[PET-MAD-S 1.6 (machine-learned potential)] Ti₂ZrHfN₄ (Cm, No. 8): K_0 = 227 GPa
[PET-MAD-S 1.6 (machine-learned potential)] W₄Ta₃ (R3, No. 146): K_0 = 193 GPa
[PET-OMAD-S+D3(BJ) (machine-learned potential)] Be₂TeS (P4̄m2, No. 115): K_0 = 81 GPa
[DFT-PBEsol] TaLi₂AsO₆ (R3̄, No. 148): K_0 = 172 GPa
[PET-OMat-S (machine-learned potential)] NiPdPtFe (Pmmm, No. 47): K_0 = 141 GPa
[r²SCAN+rVV10] α-MoO₃ (Pnma, No. 62): K_0 = 61 GPa
[DFT (LDA)] Al₄AsP₃ (P4̄3m, No. 215): K_0 = 86 GPa
[SevenNet-l3i5+D3(BJ) (machine-learned potential)] Au₃AsSe₃ (R3c, No. 161): K_0 = 38 GPa
[DFT-PBE] YLaS₃ (P3m1, No. 156): K_0 = 61 GPa
[r²SCAN+rVV10] SnSiS₄ (P4̄m2, No. 115): K_0 = 32 GPa
[BLYP] rutile TiO₂ (P4₂/mnm, No. 136): K_0 = 198 GPa [observed: bulk modulus 215 GPa (rutile)]
[DFT-r2SCAN] SnSi₃ (Cmcm, No. 63): K_0 = 78 GPa
[PET-OMat-S (machine-learned potential)] Li5Cl4Br (R-3m): K_0 = 30 GPa
[PET-MAD-S 1.6 (machine-learned potential)] PdPtIr₂Si₄ (Pm, No. 6): K_0 = 173 GPa
[MACE-MPA-0 (machine-learned potential)] L12 Al₃Lu (Pm3̄m, No. 221): K_0 = 80 GPa
[PET-OMat-S (machine-learned potential)] Ni₃Pt₃Fe₂ (P4̄m2, No. 115): K_0 = 85 GPa